Relaxed structures from a DFT study of Zn on Si's site at the 30° Shockley partial in Si (Fd-3m)

They can include metastable forms and reference structures, such as a clean host or a free molecule. Learned potentials proposed many of the starting structures, and made any amorphous part.

The defect in the perfect supercell (Si575Zn, charge -1, net moment 1 μB), relaxed in r2SCAN:
576
Lattice="20.0042 -18.8602 0 20.0042 18.8602 0 0 0 15.3993" pbc="T T T"
Si 20.004 -16.503 0
Si 22.225 -15.718 0
Si 15.558 -13.359 -0.001
Si 22.226 -13.36 0
Si 17.781 -12.573 -0.001
Si 24.448 -12.575 0
Si 11.113 -10.216 -0.001
Si 17.781 -10.215 0
Si 24.449 -10.217 0
Si 13.335 -9.43 -0.001
Si 20.004 -9.43 -0.001
Si 13.336 -7.072 0
Si 20.004 -7.072 -0.001
Si 26.674 -7.072 0
Si 8.89 -6.286 0
Si 15.558 -6.286 0
Si 8.891 -3.929 0
Si 15.56 -3.929 0
Si 4.444 -3.144 0.001
Si 11.114 -3.143 0
Si 17.783 -3.144 0
Si 4.445 -0.786 0
Si 11.114 -0.785 0
Si 17.783 -0.786 0.001
Si -0.002 -0.002 0.001
Si 6.668 0 0.001
Si 13.336 0.001 0.001
Si 20.006 0 0
Si 6.668 2.357 0
Si 13.336 2.359 0.002
Si 20.004 2.358 0.002
Si 8.891 3.144 0.002
Si 15.559 3.145 0.003
Si 22.227 3.143 0
Si 35.563 3.144 -0.001
Si 8.892 5.501 0
Si 15.556 5.501 0.006
Si 22.225 5.501 0.002
Si 28.894 5.5 -0.001
Si 11.113 6.297 0.003
Si 17.779 6.289 0.005
Si 24.448 6.286 0
Si 31.117 6.286 -0.001
Si 17.777 8.647 0.007
Si 24.448 8.644 0.002
Si 13.349 9.433 0.038
Si 20.001 9.431 0.004
Si 26.671 9.43 0
Si 20.003 11.789 0.005
Si 26.672 11.788 0.001
Si 15.558 12.558 0.034
Si 22.226 12.573 0.002
Si 22.226 14.931 0.001
Si 17.771 15.712 0
Si 18.891 -15.718 1.924
Si 18.892 -13.36 1.925
Si 25.562 -13.359 1.924
Si 14.446 -12.573 1.924
Si 21.114 -12.574 1.925
Si 14.447 -10.216 1.924
Si 21.114 -10.216 1.925
Si 27.787 -10.214 1.921
Si 10.001 -9.43 1.924
Si 16.669 -9.43 1.924
Si 23.337 -9.431 1.924
Si 10.002 -7.073 1.925
Si 16.669 -7.072 1.924
Si 23.335 -7.073 1.925
Si 30.021 -7.07 1.899
Si 12.224 -6.286 1.924
Si 18.892 -6.287 1.924
Si 25.557 -6.291 1.92
Si 32.256 -6.309 1.909
Si 5.556 -3.929 1.925
Si 12.225 -3.929 1.925
Si 18.895 -3.929 1.924
Si 25.57 -3.933 1.917
Si 32.232 -3.948 1.896
Si 27.799 -3.155 1.904
Si 7.779 -3.143 1.925
Si 14.448 -3.143 1.925
Si 21.118 -3.144 1.923
Si 34.451 -3.15 1.916
Si 1.112 -0.786 1.925
Si 7.78 -0.786 1.925
Si 14.448 -0.785 1.926
Si 21.117 -0.786 1.924
Si 27.79 -0.795 1.916
Si 34.451 -0.791 1.919
Si 3.334 0 1.925
Si 10.002 0 1.926
Si 16.671 0 1.926
Si 23.341 -0.001 1.922
Si 30.01 -0.001 1.915
Si 36.672 -0.003 1.922
Si 3.335 2.358 1.925
Si 10.002 2.357 1.926
Si 16.67 2.358 1.928
Si 23.338 2.356 1.924
Si 30.006 2.357 1.921
Si 36.673 2.355 1.923
Si 5.557 3.144 1.925
Si 12.224 3.145 1.927
Si 18.892 3.144 1.927
Si 25.562 3.142 1.923
Si 32.229 3.143 1.922
Si 12.225 5.501 1.926
Si 18.891 5.502 1.929
Si 25.56 5.5 1.925
Si 32.228 5.5 1.924
Si 7.78 6.289 1.924
Si 14.454 6.272 1.943
Si 21.114 6.287 1.928
Si 27.782 6.287 1.923
Si 14.451 8.621 1.941
Si 21.113 8.645 1.929
Si 27.782 8.644 1.925
Si 10.006 9.432 1.919
Si 16.668 9.431 1.936
Si 23.336 9.43 1.927
Si 16.692 11.791 1.938
Si 23.338 11.788 1.928
Si 18.908 12.572 1.941
Si 25.56 12.574 1.926
Si 18.892 14.93 1.924
Si 21.114 15.717 1.926
Si 20.004 -16.504 3.849
Si 22.226 -15.717 3.85
Si 15.557 -13.361 3.849
Si 22.227 -13.359 3.849
Si 17.78 -12.574 3.849
Si 24.45 -12.573 3.849
Si 11.112 -10.216 3.849
Si 17.78 -10.216 3.849
Si 24.451 -10.215 3.848
Si 13.335 -9.43 3.849
Si 20.003 -9.431 3.849
Si 26.674 -9.43 3.846
Si 13.335 -7.072 3.849
Si 20.002 -7.073 3.849
Si 26.677 -7.072 3.841
Si 8.891 -6.287 3.85
Si 15.556 -6.286 3.849
Si 22.224 -6.288 3.848
Si 28.905 -6.293 3.83
Si 8.891 -3.929 3.85
Si 15.559 -3.929 3.85
Si 22.231 -3.93 3.846
Si 28.901 -3.934 3.837
Si 35.56 -3.931 3.845
Si 31.126 -3.153 3.826
Si 17.782 -3.143 3.849
Si 24.456 -3.146 3.842
Si 24.453 -0.788 3.846
Si 31.119 -0.793 3.839
Si 37.785 -0.788 3.848
Si -0.001 -0.001 3.849
Si 20.005 0 3.849
Si 26.677 -0.005 3.842
Si 33.34 -0.003 3.844
Si 26.674 2.353 3.846
Si 33.339 2.355 3.847
Si 22.227 3.143 3.85
Si 28.895 3.144 3.846
Si 35.562 3.142 3.848
Si 8.892 5.503 3.85
Si 28.894 5.501 3.848
Si 24.448 6.286 3.85
Si 31.116 6.287 3.848
Si 11.114 8.647 3.848
Si 26.67 9.431 3.85
Si 17.779 15.714 3.849
Si 4.445 -3.143 3.851
Si 11.114 -3.143 3.85
Si 4.446 -0.785 3.85
Si 11.114 -0.786 3.851
Si 17.782 -0.786 3.851
Si 6.669 0.001 3.85
Si 13.337 0 3.851
Si 6.669 2.358 3.85
Si 13.336 2.357 3.852
Si 20.004 2.358 3.852
Si 8.891 3.145 3.851
Si 15.562 3.136 3.859
Si 15.562 5.49 3.864
Si 22.225 5.501 3.852
Si 11.115 6.289 3.851
Si 17.781 6.287 3.857
Si 17.78 8.645 3.857
Si 24.448 8.644 3.852
Si 13.338 9.43 3.858
Si 20.004 9.43 3.857
Si 13.332 11.789 3.854
Si 20.015 11.788 3.862
Si 26.672 11.789 3.85
Si 15.559 12.571 3.855
Si 22.234 12.573 3.858
Si 22.227 14.931 3.851
Si 18.891 -15.718 5.774
Si 18.892 -13.36 5.774
Si 25.562 -13.358 5.775
Si 14.446 -12.574 5.773
Si 21.115 -12.574 5.774
Si 14.446 -10.216 5.774
Si 21.115 -10.216 5.774
Si 27.784 -10.214 5.774
Si 10.001 -9.429 5.774
Si 16.668 -9.43 5.774
Si 23.338 -9.43 5.773
Si 10.002 -7.072 5.775
Si 16.666 -7.073 5.773
Si 23.339 -7.072 5.771
Si 30.005 -7.071 5.767
Si 12.224 -6.286 5.775
Si 18.887 -6.287 5.772
Si 25.564 -6.289 5.768
Si 32.229 -6.287 5.778
Si 5.558 -3.929 5.775
Si 12.225 -3.929 5.775
Si 18.894 -3.929 5.773
Si 25.565 -3.931 5.769
Si 32.227 -3.929 5.763
Si 7.78 -3.143 5.775
Si 14.448 -3.143 5.775
Si 21.118 -3.144 5.772
Si 27.79 -3.148 5.765
Si 34.451 -3.146 5.771
Si 1.111 -0.786 5.774
Si 7.781 -0.785 5.775
Si 14.448 -0.786 5.776
Si 21.117 -0.786 5.773
Si 27.786 -0.79 5.768
Si 34.45 -0.788 5.771
Si 3.334 0 5.775
Si 10.003 0.001 5.775
Si 16.672 -0.004 5.778
Si 23.34 -0.001 5.771
Si 30.009 -0.003 5.765
Si 36.673 -0.002 5.773
Si 3.334 2.358 5.774
Si 10.003 2.359 5.776
Si 16.672 2.352 5.782
Si 23.338 2.356 5.774
Si 30.006 2.356 5.769
Si 36.673 2.356 5.773
Si 5.557 3.144 5.775
Si 12.225 3.145 5.777
Si 18.893 3.143 5.779
Si 25.562 3.141 5.771
Si 32.228 3.142 5.771
Si 12.224 5.503 5.777
Si 18.892 5.501 5.781
Si 25.56 5.499 5.774
Si 32.227 5.5 5.773
Si 7.78 6.289 5.775
Si 14.447 6.288 5.783
Si 21.116 6.286 5.779
Si 27.781 6.29 5.771
Si 14.443 8.647 5.786
Si 21.114 8.644 5.781
Si 27.782 8.646 5.774
Si 10.004 9.431 5.774
Si 16.666 9.433 5.784
Si 23.338 9.43 5.778
Si 16.666 11.791 5.784
Si 23.345 11.787 5.78
Si 18.892 12.574 5.781
Si 25.565 12.574 5.778
Si 18.892 14.932 5.775
Si 21.115 15.716 5.775
Si 20.004 -16.503 7.699
Si 22.226 -15.717 7.699
Si 15.557 -13.36 7.698
Si 22.227 -13.359 7.699
Si 17.78 -12.574 7.699
Si 24.449 -12.573 7.7
Si 11.113 -10.216 7.699
Si 17.78 -10.216 7.698
Si 24.45 -10.215 7.699
Si 13.335 -9.429 7.699
Si 20.002 -9.431 7.698
Si 26.673 -9.429 7.7
Si 13.335 -7.072 7.7
Si 19.999 -7.073 7.695
Si 26.671 -7.071 7.696
Si 8.892 -6.286 7.701
Si 15.557 -6.286 7.7
Si 22.219 -6.287 7.692
Si 28.896 -6.289 7.696
Si 8.892 -3.929 7.7
Si 15.56 -3.929 7.7
Si 22.229 -3.93 7.696
Si 28.896 -3.93 7.694
Si 35.56 -3.926 7.701
Si 4.446 -3.143 7.7
Si 11.114 -3.143 7.7
Si 17.784 -3.145 7.7
Si 24.453 -3.145 7.695
Si 31.12 -3.143 7.691
Si 4.446 -0.785 7.7
Si 11.114 -0.786 7.7
Si 17.784 -0.788 7.702
Si 24.451 -0.787 7.695
Si 31.116 -0.785 7.692
Si 37.784 -0.786 7.699
Si -0.001 -0.001 7.699
Si 6.669 0.001 7.7
Si 13.337 0.001 7.701
Si 20.006 -0.001 7.7
Si 26.675 -0.003 7.695
Si 33.34 -0.001 7.697
Si 6.669 2.358 7.7
Si 13.336 2.358 7.702
Si 20.005 2.357 7.702
Si 26.673 2.355 7.696
Si 33.339 2.357 7.697
Si 8.891 3.145 7.7
Si 15.559 3.144 7.704
Si 22.228 3.142 7.7
Si 28.893 3.15 7.691
Si 35.562 3.143 7.698
Si 8.891 5.503 7.701
Si 15.557 5.502 7.707
Si 22.227 5.5 7.702
Si 28.892 5.505 7.695
Si 11.113 6.29 7.703
Si 17.779 6.29 7.706
Si 24.45 6.285 7.7
Si 31.116 6.288 7.697
Si 11.109 8.648 7.704
Si 17.776 8.648 7.71
Si 24.45 8.643 7.702
Si 13.331 9.436 7.715
Si 20.001 9.431 7.706
Si 26.672 9.43 7.7
Si 13.328 11.794 7.707
Si 20.005 11.789 7.704
Si 26.675 11.788 7.702
Si 15.553 12.576 7.712
Si 22.228 12.574 7.702
Si 22.228 14.931 7.7
Si 17.78 15.716 7.7
Si 18.891 -15.717 9.624
Si 18.892 -13.36 9.623
Si 25.561 -13.359 9.625
Si 14.447 -12.572 9.623
Si 21.114 -12.574 9.623
Si 14.447 -10.215 9.624
Si 21.114 -10.216 9.623
Si 27.783 -10.213 9.626
Si 10.002 -9.43 9.624
Si 16.67 -9.429 9.624
Si 23.335 -9.431 9.623
Si 30.006 -9.425 9.63
Si 10.003 -7.073 9.625
Si 16.67 -7.072 9.624
Si 23.326 -7.073 9.615
Si 29.995 -7.067 9.63
Si 12.225 -6.286 9.625
Si 18.893 -6.287 9.623
Si 25.543 -6.289 9.613
Si 32.22 -6.278 9.638
Si 5.557 -3.929 9.625
Si 12.226 -3.929 9.625
Si 18.895 -3.93 9.624
Si 25.564 -3.931 9.619
Si 32.221 -3.919 9.624
Si 7.779 -3.143 9.625
Si 14.448 -3.143 9.625
Si 21.118 -3.144 9.623
Si 27.791 -3.149 9.626
Si 34.449 -3.144 9.627
Si 1.112 -0.785 9.624
Si 7.78 -0.786 9.625
Si 14.448 -0.785 9.626
Si 21.118 -0.787 9.624
Si 27.786 -0.789 9.619
Si 34.45 -0.786 9.623
Si 3.334 0 9.624
Si 10.003 0 9.625
Si 16.671 0 9.626
Si 23.341 -0.002 9.623
Si 30.002 0.016 9.611
Si 36.673 0 9.624
Si 3.334 2.358 9.624
Si 10.002 2.358 9.626
Si 16.67 2.358 9.629
Si 23.34 2.356 9.624
Si 30.002 2.368 9.614
Si 36.673 2.357 9.623
Si 5.557 3.144 9.625
Si 12.225 3.145 9.627
Si 18.893 3.144 9.627
Si 25.562 3.141 9.623
Si 32.228 3.146 9.621
Si 12.222 5.503 9.629
Si 18.891 5.502 9.63
Si 25.561 5.499 9.625
Si 32.228 5.502 9.622
Si 7.779 6.289 9.626
Si 14.445 6.29 9.633
Si 21.115 6.287 9.627
Si 27.783 6.287 9.623
Si 14.438 8.65 9.643
Si 21.114 8.645 9.629
Si 27.783 8.644 9.625
Si 16.662 9.437 9.638
Si 23.337 9.43 9.626
Si 16.669 11.795 9.636
Si 23.338 11.788 9.627
Si 18.894 12.576 9.63
Si 25.561 12.574 9.626
Si 18.893 14.933 9.626
Si 21.116 15.717 9.625
Si 20.004 -16.502 11.549
Si 22.226 -15.717 11.549
Si 15.559 -13.358 11.548
Si 22.226 -13.36 11.548
Si 17.781 -12.572 11.549
Si 24.447 -12.575 11.549
Si 11.113 -10.216 11.549
Si 17.782 -10.215 11.549
Si 24.449 -10.217 11.547
Si 13.335 -9.43 11.549
Si 20.004 -9.43 11.549
Si 13.336 -7.072 11.549
Si 20.004 -7.072 11.549
Si 26.654 -7.07 11.53
Si 8.89 -6.286 11.55
Si 15.559 -6.286 11.549
Si 22.226 -6.288 11.547
Si 8.891 -3.929 11.55
Si 15.56 -3.929 11.549
Si 22.23 -3.93 11.547
Si 28.909 -3.94 11.546
Si 11.114 -3.143 11.55
Si 17.783 -3.144 11.549
Si 24.454 -3.146 11.546
Si 4.445 -0.787 11.549
Si 24.453 -0.788 11.547
Si 31.11 -0.769 11.528
Si 37.787 -0.784 11.549
Si 0 0.001 11.548
Si 6.668 0 11.549
Si 20.006 0 11.549
Si 26.676 -0.003 11.546
Si 33.34 0.003 11.549
Si 6.667 2.357 11.55
Si 26.673 2.355 11.547
Si 33.341 2.358 11.546
Si 8.89 3.144 11.55
Si 22.228 3.143 11.55
Si 28.895 3.143 11.546
Si 35.563 3.146 11.548
Si 28.894 5.501 11.548
Si 24.449 6.286 11.55
Si 31.117 6.286 11.548
Si 26.671 9.43 11.55
Si 13.34 11.799 11.532
Si 17.78 15.718 11.549
Si 26.669 -9.43 11.551
Si 28.869 -6.303 11.558
Si 35.561 -3.919 11.557
Si 4.444 -3.144 11.55
Si 31.123 -3.115 11.551
Si 11.114 -0.785 11.55
Si 17.783 -0.786 11.55
Si 13.336 0.002 11.551
Si 13.335 2.359 11.552
Si 20.005 2.357 11.551
Si 15.559 3.145 11.553
Si 8.889 5.501 11.552
Si 15.556 5.503 11.557
Si 22.226 5.501 11.552
Si 11.111 6.293 11.553
Si 17.779 6.289 11.554
Si 11.102 8.65 11.563
Si 17.777 8.647 11.559
Si 24.448 8.644 11.551
Si 20.001 9.431 11.554
Si 13.322 9.45 11.574
Si 20.003 11.789 11.556
Si 26.672 11.788 11.55
Si 15.548 12.582 11.566
Si 22.226 12.573 11.552
Si 22.226 14.931 11.551
Si 30.009 -7.098 13.436
Si 32.261 -3.927 13.42
Si 18.898 -15.708 13.474
Si 18.896 -13.353 13.474
Si 25.551 -13.372 13.474
Si 14.447 -12.573 13.473
Si 21.118 -12.57 13.474
Si 14.447 -10.216 13.474
Si 21.118 -10.213 13.474
Si 27.771 -10.241 13.474
Si 10.001 -9.43 13.474
Si 16.67 -9.43 13.474
Si 23.34 -9.429 13.473
Si 29.971 -9.432 13.479
Si 10.002 -7.073 13.475
Si 16.67 -7.072 13.474
Si 23.34 -7.071 13.473
Si 12.224 -6.286 13.474
Si 18.892 -6.287 13.474
Si 25.562 -6.29 13.47
Zn 32.192 -6.269 13.541
Si 5.556 -3.929 13.475
Si 12.225 -3.929 13.475
Si 18.895 -3.929 13.474
Si 25.568 -3.932 13.47
Si 27.793 -3.15 13.467
Si 7.779 -3.143 13.475
Si 14.448 -3.143 13.475
Si 21.118 -3.144 13.473
Si 34.446 -3.113 13.473
Si 1.109 -0.789 13.474
Si 7.78 -0.785 13.475
Si 14.448 -0.785 13.475
Si 21.118 -0.786 13.474
Si 27.789 -0.792 13.469
Si 34.471 -0.768 13.471
Si 3.33 -0.005 13.475
Si 10.002 0.001 13.475
Si 16.671 0 13.475
Si 23.341 -0.002 13.472
Si 30.011 -0.002 13.468
Si 36.685 0.018 13.473
Si 3.329 2.351 13.474
Si 10.002 2.359 13.475
Si 16.67 2.357 13.477
Si 23.339 2.356 13.474
Si 30.006 2.355 13.471
Si 36.683 2.37 13.473
Si 5.55 3.134 13.475
Si 12.224 3.147 13.476
Si 18.893 3.144 13.476
Si 25.562 3.142 13.473
Si 32.229 3.142 13.472
Si 12.223 5.505 13.478
Si 18.89 5.502 13.479
Si 25.56 5.5 13.474
Si 32.229 5.5 13.473
Si 7.764 6.271 13.475
Si 14.445 6.294 13.481
Si 21.114 6.287 13.477
Si 27.783 6.287 13.473
Si 21.113 8.645 13.478
Si 27.782 8.644 13.475
Si 14.439 8.652 13.495
Si 16.663 9.435 13.482
Si 23.336 9.43 13.476
Si 16.662 11.793 13.492
Si 23.338 11.788 13.477
Si 18.886 12.572 13.479
Si 25.561 12.574 13.475
Si 18.889 14.93 13.476
Si 21.111 15.714 13.475
Si 26.67 -9.432 15.396
Si 22.226 -6.288 15.397
Si 28.901 -6.31 15.363
Si 22.23 -3.93 15.397
Si 28.919 -3.949 15.379
Si 35.555 -3.94 15.389
Si 31.143 -3.156 15.355
Si 24.455 -3.146 15.394
Si 24.453 -0.788 15.397
Si 31.12 -0.797 15.393
Si 37.786 -0.788 15.397
Si 26.677 -0.004 15.394
Si 33.341 -0.001 15.393
Si 26.673 2.354 15.397
Si 33.34 2.356 15.397
Si 28.895 3.143 15.396
Si 11.118 8.655 15.391
Si 13.361 11.767 15.385
